At the r2SCAN+rVV10 on rev-vdW-DF2 geometries level, an ordered monolayer of the sulfonic acid C6H6O3S (R-SO3H → RSO3* + ½ H2, R = phenyl) on (111) face of bare silver (3.47 × 10¹⁴ molecules/cm², 1 per cell) (remark: not checked against measurements) shows an energy of reaction per attached molecule starting from the unfunctionalised substrate and the gas (negative if downhill) of -1.34 eV and a work function of the unfunctionalized surface of 4.51 eV. At the BEEF-vdW on rev-vdW-DF2 geometries level, an ordered monolayer of the alcohol C10H5F17O (R-OH → RO* + ½ H2, R = 1H,1H,2H,2H-perfluorodecyl) on (0001) face of bare cobalt (3.17 × 10¹⁴ molecules/cm², 1 per cell) (remark: not checked against measurements) shows an energy of reaction per attached molecule starting from the unfunctionalised substrate and the gas (negative if downhill) of -1.18 eV and a work function of the unfunctionalized surface of 5.14 eV. According to optB88-vdW on rev-vdW-DF2 geometries, an ordered monolayer of the phosphonic acid C18H39O3P (R-PO(OH)2 → RPO3* + H2, R = octadecyl) on (111) face of bare nickel (3.85 × 10¹⁴ molecules/cm², 1 per cell) (remark: not checked against measurements) has an energy of reaction per attached molecule starting from the unfunctionalised substrate and the gas (negative if downhill) of -2.55 eV. According to r2SCAN+rVV10 on rev-vdW-DF2 geometries, an ordered monolayer of the thiol C7H8S (R-SH → RS* + ½ H2, R = benzyl) on (110) face of bare tantalum (5.21 × 10¹⁴ molecules/cm², 2 per cell) (remark: not checked against measurements) has an energy of reaction per attached molecule starting from the unfunctionalised substrate and the gas (negative if downhill) of -3.15 eV and a work function of the unfunctionalized surface of 5.02 eV. According to r2SCAN+rVV10 on rev-vdW-DF2 geometries, an ordered monolayer of the phosphonic acid C6H6F9O3P (R-PO(OH)2 → RPO3H* + H*, R = 1H,1H,2H,2H-perfluorohexyl, H* on a surface anion) on wurtzite ZnO, clean (10-10) surface (2.98 × 10¹⁴ molecules/cm², 1 per cell) (remark: not checked against measurements) has an energy of reaction per attached molecule starting from the unfunctionalised substrate and the gas (negative if downhill) of -4.11 eV. At the rev-vdW-DF2 level, an ordered monolayer of the carboxylic acid C13H26O2 (R-COOH → RCOO* + H*, R = dodecyl, H* on a surface anion) on adsorbate-free α-Al2O3(1-102) (2.74 × 10¹⁴ molecules/cm², 2 per cell) (remark: not checked against measurements) shows an energy of reaction per attached molecule starting from the unfunctionalised substrate and the gas (negative if downhill) of -3.79 eV and a monolayer formation energy per unit area from the uncoated surface and the gas (negative if favourable) of -10.4 eV/nm². According to rev-vdW-DF2, an ordered monolayer of the phosphonic acid C12H27O3P (R-PO(OH)2 → RPO3* + H2, R = dodecyl) on (111) face of bare rhodium (3.22 × 10¹⁴ molecules/cm², 1 per cell) (remark: not checked against measurements) has an energy of reaction per attached molecule starting from the unfunctionalised substrate and the gas (negative if downhill) of -1.69 eV, a monolayer formation energy per unit area from the uncoated surface and the gas (negative if favourable) of -5.4 eV/nm² and a work function of the unfunctionalized surface of 5.46 eV. At the rev-vdW-DF2 level, an ordered monolayer of the carboxylic acid C12H22O2 (R-COOH → RCOO* + ½ H2, R = undec-10-enyl) on (100) face of bare copper (4.51 × 10¹⁴ molecules/cm², 2 per cell) (remark: not checked against measurements) shows an energy of reaction per attached molecule starting from the unfunctionalised substrate and the gas (negative if downhill) of -1.74 eV, a monolayer formation energy per unit area from the uncoated surface and the gas (negative if favourable) of -7.8 eV/nm² and a work function of the unfunctionalized surface of 4.81 eV. At the BEEF-vdW on rev-vdW-DF2 geometries level, an ordered monolayer of the alkyne C6H10 (R-C≡CH → RCC* + ½ H2, R = butyl) on adsorbate-free NiAl(110) (3.46 × 10¹⁴ molecules/cm², 2 per cell) (remark: not checked against measurements) shows an energy of reaction per attached molecule starting from the unfunctionalised substrate and the gas (negative if downhill) of -0.93 eV and a work function of the unfunctionalized surface of 4.91 eV. At the rev-vdW-DF2 level, an ordered monolayer of the alcohol C10H5F17O (R-OH → RO* + H*, R = 1H,1H,2H,2H-perfluorodecyl, H* on a surface anion) on bare La2O3(0001) in its hexagonal polymorph (2.49 × 10¹⁴ molecules/cm², 1 per cell) (remark: not checked against measurements; includes a rearrangement of the surface) shows an energy of reaction per attached molecule starting from the unfunctionalised substrate and the gas (negative if downhill) of -1.64 eV and a monolayer formation energy per unit area from the uncoated surface and the gas (negative if favourable) of -4.1 eV/nm². At the rev-vdW-DF2 level, an ordered monolayer of the phosphonic acid C7H9O3P (R-PO(OH)2 → RPO3H* + ½ H2, R = benzyl) on (111) face of bare platinum (5 × 10¹⁴ molecules/cm², 2 per cell) (remark: not checked against measurements) shows an energy of reaction per attached molecule starting from the unfunctionalised substrate and the gas (negative if downhill) of -0.91 eV, a monolayer formation energy per unit area from the uncoated surface and the gas (negative if favourable) of -4.5 eV/nm² and a work function of the unfunctionalized surface of 5.97 eV.